## PtTiZr2N (P4/mmm, No. 123)
DFT (r2SCAN) results
reflectance (450 nm): 47 %
reflectance (550 nm): 48 %
reflectance (633 nm): 51 %
reflectance (650 nm): 52 %

## TaB2 (I41/amd)
DFT (r2SCAN) results
reflectance (450 nm): 72 %
reflectance (550 nm): 81 %
reflectance (633 nm): 80 %
reflectance (650 nm): 80 %

## RhPtIn2 (P4/mmm)
DFT (r2SCAN) results
reflectance (450 nm): 41 %
reflectance (550 nm): 49 %
reflectance (633 nm): 48 %
reflectance (650 nm): 50 %

## ScNiAs (Pnma)
DFT (r2SCAN) results
reflectance (450 nm): 46 %
reflectance (550 nm): 49 %
reflectance (633 nm): 51 %
reflectance (650 nm): 51 %

## In9Ag2Ba (P6/mmm, No. 191)
DFT (r2SCAN) results
reflectance (450 nm): 78 %
reflectance (550 nm): 80 %
reflectance (633 nm): 80 %
reflectance (650 nm): 81 %

## In5Mg6Ge (P2/m, No. 10)
DFT (r2SCAN) results
reflectance (450 nm): 79 %
reflectance (550 nm): 78 %
reflectance (633 nm): 69 %
reflectance (650 nm): 69 %

## Zn4CuSc5 (P4/mmm, No. 123)
DFT (r2SCAN) results
reflectance (450 nm): 45 %
reflectance (550 nm): 46 %
reflectance (633 nm): 47 %
reflectance (650 nm): 48 %

## ScTi2B6 (P6/mmm)
DFT (r2SCAN) results
reflectance (450 nm): 48 %
reflectance (550 nm): 53 %
reflectance (633 nm): 49 %
reflectance (650 nm): 49 %